Relaxed structures from a DFT study of Zn on Ga's site at the threading edge (a-type) dislocation in GaN (P63mc)

They can include metastable forms and reference structures, such as a clean host or a free molecule. Learned potentials proposed many of the starting structures, and made any amorphous part.

The defect in the dipole's cell (Ga339N340Zn, net moment 1 μB), relaxed in r2SCAN:
680
Lattice="27.1054 0 -0.0001 1.511 27.6512 -0.0001 0 0 10.3674" pbc="T T T"
Ga 16.189 1.613 -0.001
Ga 19.521 1.555 -0.001
Ga 22.86 1.603 -0.001
Ga 12.82 1.768 0
Ga 26.248 1.753 0
Ga 2.555 1.933 0
Ga 9.427 1.945 0
Ga 4.122 4.734 0.001
Ga 7.867 4.752 0.001
Ga 17.973 9.806 0.002
Ga 21.075 9.77 0.001
Ga 24.167 9.848 0.001
Ga 14.911 9.946 0.001
Ga 27.196 10.044 0
Ga 11.896 10.133 0.001
Ga 19.519 12.539 0.002
Ga 22.581 12.562 0.001
Ga 16.497 12.694 0.002
Ga 13.502 12.9 0.001
Ga 10.527 13.127 0.001
Ga 7.514 13.289 0
Ga 18.056 15.421 0
Ga 15.082 15.667 0.003
Ga 12.082 15.867 0.003
Ga 2.893 15.976 0.001
Ga 9.047 16.017 0.003
Ga 5.968 16.058 0.002
Ga 16.739 18.419 0.007
Ga 25.32 18.479 0.002
Ga 13.706 18.608 0.005
Ga 1.265 18.686 0.002
Ga 10.626 18.749 0.004
Ga 4.374 18.797 0.002
Ga 7.507 18.817 0.003
Ga 18.872 21.109 0.006
Ga 23.194 21.132 0.014
Ga 15.584 21.289 0
Ga 12.344 21.448 0.001
Ga 2.649 21.488 -0.001
Ga 9.119 21.542 0.001
Ga 5.89 21.557 0
Ga 21.037 23.704 0.005
Ga 17.533 23.895 0.005
Ga 24.539 23.914 0.008
Ga 14.148 24.077 0.001
Ga 27.943 24.099 0
Ga 4.194 24.242 -0.001
Ga 10.81 24.226 0
Ga 7.506 24.283 0
Ga 19.347 26.495 0
Ga 22.72 26.497 0
Ga 15.943 26.661 0.002
Ga 26.138 26.666 0.002
Ga 2.441 26.841 0
Ga 12.555 26.837 0.001
Ga 5.834 26.991 -0.001
Ga 9.176 26.99 -0.001
N 17.975 9.812 1.947
N 21.077 9.774 1.945
N 24.172 9.854 1.944
N 14.906 9.957 1.949
N 11.878 10.149 1.946
N 27.212 10.052 1.943
N 3.036 10.378 1.924
N 8.943 10.421 1.925
N 5.989 10.652 1.901
N 19.523 12.55 1.937
N 22.574 12.572 1.935
N 16.504 12.708 1.943
N 25.584 12.771 1.938
N 13.51 12.92 1.946
N 1.435 13.07 1.937
N 10.534 13.14 1.94
N 4.438 13.296 1.93
N 7.527 13.317 1.931
N 21.031 15.265 1.918
N 18.052 15.432 1.934
N 24.024 15.459 1.929
N 15.087 15.69 1.946
N 26.971 15.786 1.939
N 12.09 15.884 1.945
N 2.885 15.993 1.939
N 9.059 16.035 1.942
N 5.97 16.071 1.941
N 19.593 18.105 1.912
N 22.462 18.065 1.886
N 16.706 18.444 1.945
N 25.35 18.503 1.938
N 13.693 18.624 1.947
N 1.278 18.697 1.942
N 4.38 18.803 1.946
N 7.511 18.822 1.947
N 10.627 18.759 1.948
N 18.665 21.136 1.945
N 23.449 21.218 1.91
N 26.57 21.344 1.947
N 19.52 1.533 1.964
N 16.191 1.589 1.966
N 22.858 1.576 1.965
N 12.819 1.745 1.965
N 26.252 1.727 1.964
N 2.561 1.909 1.967
N 9.423 1.924 1.968
N 5.996 2.086 1.974
N 17.88 4.279 1.96
N 21.164 4.264 1.96
N 24.474 4.335 1.961
N 14.585 4.372 1.962
N 0.732 4.494 1.963
N 11.242 4.535 1.965
N 4.169 4.707 1.972
N 7.819 4.726 1.973
N 19.523 7.008 1.954
N 22.734 7.028 1.954
N 16.321 7.074 1.955
N 25.957 7.142 1.954
N 13.12 7.214 1.957
N 2.094 7.36 1.952
N 9.893 7.414 1.954
N 5.212 7.797 1.952
N 6.781 7.808 1.952
N 15.517 21.299 1.952
N 12.326 21.447 1.954
N 2.673 21.483 1.952
N 9.118 21.537 1.954
N 5.898 21.551 1.953
N 21.029 23.646 1.983
N 17.523 23.876 1.971
N 24.559 23.915 1.97
N 14.143 24.06 1.963
N 27.954 24.082 1.961
N 4.197 24.222 1.96
N 10.811 24.209 1.962
N 7.508 24.267 1.961
N 19.35 26.463 1.971
N 22.713 26.466 1.971
N 15.943 26.634 1.967
N 26.143 26.642 1.966
N 2.443 26.813 1.964
N 12.556 26.813 1.965
N 5.831 26.966 1.966
N 9.181 26.966 1.967
Ga 17.85 0.675 2.592
Ga 21.192 0.675 2.592
Ga 14.473 0.826 2.593
Ga 24.587 0.826 2.593
Ga 0.888 0.999 2.594
Ga 11.085 1.002 2.594
Ga 4.308 1.169 2.591
Ga 7.681 1.171 2.591
Ga 16.216 3.438 2.592
Ga 19.52 3.382 2.592
Ga 22.831 3.423 2.592
Ga 12.881 3.587 2.592
Ga 26.187 3.565 2.592
Ga 2.484 3.75 2.596
Ga 9.499 3.768 2.596
Ga 5.996 3.965 2.597
Ga 17.907 6.122 2.593
Ga 21.135 6.106 2.592
Ga 14.684 6.217 2.592
Ga 24.375 6.175 2.591
Ga 0.531 6.331 2.591
Ga 11.449 6.378 2.591
Ga 3.82 6.531 2.592
Ga 8.175 6.554 2.594
Ga 19.519 8.846 2.595
Ga 16.4 8.915 2.596
Ga 22.651 8.866 2.594
Ga 25.759 8.978 2.595
Ga 13.323 9.059 2.596
Ga 1.702 9.186 2.596
Ga 10.291 9.248 2.597
Ga 4.611 9.554 2.59
Ga 7.379 9.572 2.59
Ga 17.976 11.643 2.595
Ga 21.058 11.602 2.593
Ga 24.134 11.685 2.593
Ga 14.945 11.801 2.595
Ga 27.154 11.895 2.591
Ga 11.947 12 2.594
Ga 3.007 12.2 2.591
Ga 8.973 12.243 2.593
Ga 5.988 12.408 2.592
Ga 19.507 14.362 2.593
Ga 22.577 14.387 2.588
Ga 16.5 14.54 2.593
Ga 25.585 14.602 2.589
Ga 13.526 14.769 2.593
Ga 1.436 14.902 2.59
Ga 10.531 14.972 2.593
Ga 4.445 15.101 2.594
Ga 7.507 15.122 2.594
Ga 21.042 17.053 2.579
Ga 18.063 17.246 2.59
Ga 24.005 17.28 2.578
Ga 15.137 17.535 2.595
Ga 26.926 17.625 2.589
Ga 12.12 17.722 2.594
Ga 2.856 17.816 2.592
Ga 5.95 17.893 2.593
Ga 9.054 17.858 2.594
Ga 19.937 19.875 2.558
Zn 22.297 19.862 2.601
Ga 17.009 20.264 2.588
Ga 25.054 20.33 2.576
Ga 13.872 20.455 2.588
Ga 28.212 20.52 2.586
Ga 4.303 20.63 2.589
Ga 10.697 20.589 2.59
Ga 7.505 20.651 2.59
Ga 19.178 22.92 2.598
Ga 22.904 22.932 2.594
Ga 15.77 23.121 2.589
Ga 26.31 23.16 2.583
Ga 2.558 23.311 2.587
Ga 12.437 23.279 2.589
Ga 5.863 23.384 2.589
Ga 9.146 23.371 2.59
Ga 21.033 25.55 2.59
Ga 17.603 25.716 2.591
Ga 24.473 25.738 2.592
Ga 14.208 25.895 2.592
Ga 27.884 25.912 2.591
Ga 4.167 26.061 2.59
Ga 7.506 26.11 2.59
Ga 10.838 26.051 2.591
N 17.911 6.127 4.546
N 21.128 6.113 4.545
N 14.709 6.217 4.545
N 24.35 6.181 4.544
N 0.449 6.323 4.541
N 11.534 6.365 4.542
N 3.563 6.489 4.521
N 8.438 6.51 4.523
N 19.516 8.841 4.539
N 16.402 8.905 4.539
N 22.644 8.861 4.538
N 13.341 9.043 4.538
N 25.743 8.967 4.535
N 1.664 9.166 4.531
N 10.333 9.224 4.534
N 4.54 9.539 4.502
N 7.454 9.556 4.503
N 17.967 11.629 4.534
N 21.056 11.592 4.532
N 24.141 11.671 4.531
N 14.938 11.784 4.537
N 27.159 11.88 4.532
N 11.943 11.98 4.537
N 3.004 12.193 4.523
N 8.98 12.236 4.525
N 5.989 12.372 4.512
N 19.497 14.344 4.524
N 22.588 14.367 4.519
N 16.493 14.527 4.532
N 25.59 14.595 4.527
N 13.518 14.749 4.538
N 1.443 14.89 4.53
N 10.524 14.96 4.535
N 4.452 15.084 4.528
N 7.5 15.105 4.529
N 21.031 17.009 4.497
N 18.08 17.244 4.517
N 23.984 17.288 4.511
N 15.15 17.52 4.54
N 26.915 17.612 4.532
N 12.122 17.711 4.541
N 2.852 17.807 4.536
N 9.05 17.85 4.539
N 5.948 17.887 4.537
N 20.233 19.862 4.538
N 17.137 20.253 4.545
N 24.922 20.31 4.539
N 13.91 20.453 4.549
N 28.171 20.522 4.545
N 4.291 20.635 4.545
N 10.706 20.591 4.547
N 7.503 20.656 4.546
N 17.846 0.699 4.559
N 21.195 0.701 4.559
N 14.472 0.85 4.557
N 24.585 0.854 4.556
N 0.887 1.028 4.558
N 11.086 1.027 4.558
N 4.313 1.203 4.562
N 7.676 1.203 4.562
N 19.519 3.398 4.553
N 22.829 3.443 4.553
N 16.217 3.455 4.553
N 12.888 3.602 4.554
N 26.178 3.584 4.553
N 2.471 3.765 4.561
N 9.513 3.779 4.561
N 5.996 4.025 4.574
N 21.799 19.871 4.586
N 19.21 22.94 4.57
N 22.855 22.967 4.567
N 15.787 23.13 4.559
N 26.293 23.172 4.554
N 2.552 23.33 4.552
N 12.442 23.293 4.554
N 5.862 23.4 4.551
N 9.146 23.386 4.552
N 21.031 25.582 4.567
N 17.605 25.741 4.56
N 24.467 25.76 4.56
N 14.209 25.918 4.557
N 27.881 25.94 4.556
N 4.169 26.09 4.556
N 7.506 26.132 4.556
N 10.835 26.076 4.557
Ga 4.885 7.715 5.086
Ga 7.111 7.731 5.087
Ga 16.189 1.614 5.183
Ga 19.521 1.555 5.183
Ga 22.86 1.604 5.183
Ga 12.82 1.768 5.184
Ga 26.248 1.754 5.184
Ga 2.555 1.933 5.183
Ga 9.427 1.945 5.183
Ga 5.995 2.119 5.181
Ga 17.881 4.293 5.182
Ga 21.162 4.28 5.182
Ga 14.591 4.386 5.18
Ga 24.466 4.353 5.18
Ga 0.712 4.508 5.178
Ga 11.263 4.545 5.178
Ga 4.122 4.734 5.184
Ga 7.867 4.752 5.185
Ga 19.522 7.013 5.182
Ga 22.721 7.034 5.181
Ga 16.333 7.075 5.182
Ga 25.912 7.145 5.179
Ga 13.166 7.211 5.179
Ga 1.947 7.352 5.179
Ga 10.043 7.402 5.18
Ga 17.973 9.805 5.186
Ga 21.075 9.771 5.185
Ga 24.167 9.849 5.185
Ga 14.91 9.946 5.185
Ga 27.196 10.045 5.184
Ga 11.896 10.133 5.185
Ga 3.013 10.377 5.179
Ga 8.969 10.418 5.18
Ga 5.99 10.576 5.168
Ga 19.519 12.539 5.187
Ga 22.581 12.563 5.185
Ga 16.497 12.694 5.186
Ga 25.589 12.765 5.183
Ga 13.502 12.899 5.185
Ga 1.443 13.059 5.181
Ga 10.527 13.127 5.185
Ga 4.451 13.268 5.182
Ga 7.514 13.289 5.183
Ga 21.038 15.25 5.184
Ga 18.053 15.42 5.186
Ga 24.018 15.466 5.179
Ga 15.081 15.667 5.186
Ga 26.977 15.771 5.182
Ga 12.082 15.866 5.187
Ga 2.893 15.976 5.185
Ga 9.047 16.017 5.187
Ga 5.968 16.058 5.185
Ga 19.642 18.085 5.189
Ga 22.409 18.108 5.185
Ga 16.735 18.419 5.192
Ga 25.318 18.482 5.181
Ga 13.704 18.608 5.189
Ga 1.264 18.686 5.185
Ga 10.625 18.749 5.188
Ga 4.374 18.797 5.185
Ga 7.506 18.817 5.186
Ga 18.84 21.12 5.194
Ga 23.195 21.142 5.184
Ga 15.579 21.289 5.185
Ga 26.489 21.334 5.179
Ga 12.343 21.448 5.184
Ga 2.648 21.488 5.182
Ga 9.119 21.542 5.184
Ga 5.89 21.557 5.183
Ga 21.035 23.704 5.193
Ga 17.53 23.899 5.191
Ga 24.542 23.918 5.188
Ga 14.146 24.077 5.185
Ga 27.944 24.1 5.183
Ga 4.194 24.242 5.183
Ga 10.81 24.226 5.184
Ga 7.506 24.283 5.183
Ga 19.347 26.495 5.184
Ga 22.719 26.498 5.184
Ga 15.942 26.662 5.186
Ga 26.139 26.667 5.186
Ga 2.441 26.841 5.184
Ga 12.555 26.838 5.185
Ga 5.834 26.992 5.183
Ga 9.176 26.99 5.183
N 19.521 1.533 7.148
N 16.192 1.589 7.149
N 22.857 1.575 7.149
N 12.818 1.746 7.149
N 26.251 1.726 7.148
N 17.881 4.279 7.144
N 21.165 4.264 7.143
N 24.473 4.334 7.144
N 14.585 4.372 7.145
N 0.732 4.494 7.147
N 11.242 4.536 7.148
N 19.524 7.008 7.138
N 22.734 7.029 7.137
N 16.322 7.074 7.139
N 25.956 7.143 7.138
N 13.12 7.214 7.14
N 2.094 7.36 7.136
N 9.892 7.414 7.138
N 5.212 7.797 7.135
N 6.781 7.808 7.136
N 17.976 9.815 7.131
N 21.078 9.777 7.129
N 24.171 9.856 7.128
N 14.906 9.957 7.132
N 11.878 10.148 7.13
N 27.212 10.053 7.126
N 3.036 10.377 7.108
N 8.943 10.421 7.109
N 5.989 10.652 7.085
N 19.525 12.557 7.121
N 22.573 12.578 7.119
N 16.504 12.707 7.127
N 25.582 12.774 7.121
N 13.51 12.919 7.13
N 1.436 13.069 7.12
N 10.534 13.139 7.123
N 4.438 13.296 7.114
N 7.527 13.317 7.115
N 21.036 15.287 7.103
N 18.048 15.43 7.118
N 24.022 15.468 7.111
N 15.085 15.688 7.13
N 26.972 15.785 7.123
N 12.089 15.883 7.129
N 2.885 15.992 7.123
N 9.058 16.034 7.126
N 5.97 16.071 7.124
N 19.573 18.11 7.096
N 22.486 18.12 7.097
N 16.696 18.444 7.13
N 25.361 18.499 7.117
N 13.687 18.624 7.131
N 1.282 18.697 7.126
N 4.381 18.803 7.129
N 7.51 18.822 7.131
N 10.624 18.759 7.131
N 18.591 21.156 7.12
N 23.461 21.177 7.114
N 15.497 21.3 7.136
N 26.575 21.343 7.13
N 12.319 21.448 7.138
N 2.675 21.484 7.135
N 9.115 21.537 7.138
N 5.898 21.551 7.137
N 14.139 24.062 7.146
N 27.953 24.081 7.144
N 4.197 24.222 7.144
N 10.81 24.21 7.145
N 7.507 24.268 7.145
N 26.14 26.637 7.15
N 2.442 26.813 7.148
N 12.555 26.814 7.149
N 2.561 1.909 7.151
N 9.422 1.924 7.152
N 5.995 2.086 7.158
N 4.169 4.707 7.156
N 7.819 4.726 7.157
N 21.028 23.642 7.168
N 17.516 23.886 7.156
N 24.556 23.902 7.152
N 19.35 26.463 7.155
N 22.713 26.463 7.155
N 15.941 26.637 7.15
N 5.831 26.966 7.15
N 9.181 26.967 7.151
Ga 19.918 19.935 7.681
Ga 22.147 19.945 7.679
Ga 17.85 0.675 7.775
Ga 21.192 0.674 7.775
Ga 14.472 0.827 7.777
Ga 24.586 0.824 7.777
Ga 0.888 0.999 7.777
Ga 11.085 1.003 7.778
Ga 4.308 1.169 7.775
Ga 7.681 1.171 7.775
Ga 16.216 3.439 7.776
Ga 19.52 3.381 7.776
Ga 22.831 3.422 7.775
Ga 12.88 3.588 7.776
Ga 26.186 3.564 7.776
Ga 2.484 3.75 7.78
Ga 9.499 3.769 7.78
Ga 5.995 3.966 7.781
Ga 17.907 6.122 7.776
Ga 21.135 6.106 7.776
Ga 14.685 6.217 7.776
Ga 24.375 6.175 7.775
Ga 0.53 6.331 7.774
Ga 11.449 6.378 7.775
Ga 3.819 6.531 7.776
Ga 8.175 6.554 7.777
Ga 19.519 8.847 7.778
Ga 16.4 8.916 7.78
Ga 22.651 8.867 7.778
Ga 25.759 8.979 7.779
Ga 13.323 9.059 7.78
Ga 1.702 9.186 7.78
Ga 10.291 9.248 7.781
Ga 4.611 9.554 7.773
Ga 7.379 9.571 7.773
Ga 17.978 11.646 7.779
Ga 21.058 11.605 7.777
Ga 24.133 11.688 7.776
Ga 14.945 11.8 7.779
Ga 27.153 11.896 7.775
Ga 11.946 12 7.777
Ga 3.007 12.199 7.775
Ga 8.973 12.243 7.776
Ga 5.988 12.408 7.776
Ga 19.512 14.373 7.775
Ga 22.576 14.395 7.773
Ga 16.499 14.539 7.777
Ga 25.583 14.605 7.772
Ga 13.525 14.768 7.777
Ga 1.436 14.9 7.774
Ga 10.53 14.971 7.777
Ga 4.446 15.1 7.777
Ga 7.507 15.122 7.778
Ga 21.037 17.083 7.758
Ga 18.059 17.247 7.775
Ga 24.016 17.285 7.768
Ga 15.132 17.534 7.778
Ga 26.933 17.621 7.773
Ga 12.117 17.721 7.777
Ga 2.858 17.815 7.776
Ga 5.951 17.892 7.777
Ga 9.053 17.858 7.777
Ga 16.987 20.265 7.779
Ga 25.077 20.314 7.771
Ga 13.862 20.455 7.773
Ga 28.217 20.52 7.77
Ga 4.304 20.63 7.773
Ga 10.694 20.589 7.774
Ga 7.504 20.651 7.774
Ga 19.164 22.916 7.78
Ga 22.906 22.931 7.779
Ga 15.766 23.122 7.771
Ga 26.314 23.157 7.769
Ga 2.559 23.311 7.771
Ga 12.435 23.28 7.773
Ga 5.863 23.384 7.773
Ga 9.145 23.372 7.773
Ga 21.032 25.547 7.774
Ga 17.601 25.721 7.777
Ga 24.472 25.731 7.776
Ga 14.207 25.897 7.776
Ga 27.884 25.911 7.775
Ga 4.167 26.061 7.774
Ga 7.506 26.11 7.774
Ga 10.838 26.052 7.775
N 17.846 0.699 9.743
N 21.196 0.7 9.742
N 14.472 0.85 9.741
N 24.585 0.853 9.74
N 0.887 1.028 9.741
N 11.086 1.027 9.742
N 4.313 1.203 9.746
N 7.676 1.203 9.746
N 19.519 3.397 9.737
N 22.829 3.443 9.736
N 16.217 3.454 9.737
N 12.888 3.602 9.738
N 26.178 3.584 9.737
N 2.471 3.764 9.744
N 9.513 3.779 9.745
N 17.911 6.127 9.73
N 21.128 6.113 9.729
N 14.709 6.217 9.729
N 24.35 6.18 9.728
N 0.449 6.322 9.724
N 11.534 6.364 9.726
N 3.563 6.489 9.705
N 8.438 6.51 9.706
N 19.516 8.841 9.723
N 16.402 8.905 9.723
N 22.644 8.861 9.721
N 13.341 9.043 9.722
N 25.743 8.967 9.719
N 1.664 9.166 9.715
N 10.333 9.224 9.718
N 4.54 9.539 9.686
N 7.454 9.556 9.686
N 17.967 11.629 9.717
N 21.057 11.591 9.716
N 24.142 11.67 9.714
N 14.938 11.784 9.721
N 27.16 11.88 9.716
N 11.943 11.98 9.721
N 3.004 12.193 9.707
N 8.98 12.236 9.709
N 5.99 12.372 9.696
N 19.498 14.344 9.706
N 22.589 14.365 9.703
N 16.494 14.528 9.716
N 25.592 14.594 9.71
N 13.519 14.749 9.722
N 1.444 14.89 9.714
N 10.524 14.96 9.719
N 4.453 15.084 9.712
N 7.501 15.105 9.713
N 21.035 17.005 9.67
N 18.087 17.245 9.705
N 23.993 17.282 9.693
N 15.153 17.52 9.724
N 26.918 17.611 9.716
N 12.123 17.711 9.725
N 2.854 17.807 9.72
N 9.051 17.85 9.723
N 5.948 17.887 9.721
N 20.251 19.854 9.73
N 21.818 19.863 9.722
N 17.145 20.254 9.738
N 24.929 20.303 9.725
N 13.912 20.453 9.734
N 28.173 20.522 9.728
N 4.291 20.635 9.729
N 10.707 20.591 9.731
N 7.503 20.656 9.73
N 22.853 22.962 9.744
N 15.787 23.13 9.741
N 26.293 23.171 9.738
N 2.552 23.33 9.735
N 12.443 23.293 9.738
N 5.862 23.4 9.735
N 9.146 23.386 9.736
N 17.606 25.739 9.745
N 24.466 25.757 9.743
N 14.21 25.918 9.741
N 27.881 25.939 9.74
N 4.169 26.09 9.74
N 7.506 26.132 9.739
N 10.835 26.076 9.741
N 5.996 4.025 9.757
N 19.212 22.937 9.752
N 21.031 25.583 9.751
Ga 4.885 7.715 10.27
Ga 7.111 7.731 10.271
Ga 5.995 2.119 10.364
Ga 17.881 4.293 10.365
Ga 21.162 4.28 10.365
Ga 14.591 4.386 10.364
Ga 24.466 4.353 10.364
Ga 0.712 4.508 10.362
Ga 11.263 4.545 10.361
Ga 19.522 7.012 10.366
Ga 22.721 7.034 10.365
Ga 16.333 7.075 10.365
Ga 25.912 7.145 10.363
Ga 13.166 7.211 10.363
Ga 1.947 7.351 10.363
Ga 10.043 7.402 10.364
Ga 3.013 10.376 10.363
Ga 8.969 10.418 10.364
Ga 5.99 10.576 10.351
Ga 25.589 12.764 10.366
Ga 1.444 13.059 10.365
Ga 4.452 13.268 10.366
Ga 21.039 15.251 10.365
Ga 24.02 15.464 10.365
Ga 26.978 15.77 10.366
Ga 19.656 18.092 10.36
Ga 22.415 18.104 10.362
Ga 26.489 21.333 10.364
